Simulation summary

F-covered monoclinic ZrO2(-111), 18.0 F atoms/nm², reaction Zr* + 4 F* + 2 HNMe2(g) → Zr vacancy + ZrF2(NMe2)2(g) + 2 HF(g) at a top Zr atom (originally bonded to 6 F; already out on the surface, 6.4 Å from its lattice site), for a reconstructed variant of the surface, lateral cell area 1.33 nm² | rev-vdW-DF2//r²SCAN+rVV10 (remark: r2SCAN+rVV10 missed its lab check on which materials etch; the surface has many rebuilt forms, and lower ones may exist; the surface is metastable, as it has a lower form) | overall reaction energy, normalized per atom removed: 4.23 eV